r²SCAN ΔSCF on r²SCAN+rVV10 geometries predicts that a surface Pt atom (bonded to 9 Pt, and to C of the adsorbate; 0.2 Å above the adsorbate-free surface's top heavy atom; one of 2 alike) beside the adsorbed product of the step ZnEt* → Zn* + Et* (earlier: ZnEt2 dissociates at its bond to Et) on uncovered (111) face of platinum (coverage 0.94 per nm²) (remark: its lab check passed, but had no case like this; the program warned about the relaxation's electronic state; the product may have lower forms) has a Pt 4f7/2 binding energy (referenced to the Fermi level, calibrated to one measured line) of 71.53 eV, a Pt 4f7/2 core-level shift with respect to the substrate line of 0.46 eV, a Pt 4f7/2 initial-state shift vs. the substrate line of 0.00 eV and a final-state component of the Pt 4f7/2 CLS (referenced to the substrate line) of 0.46 eV.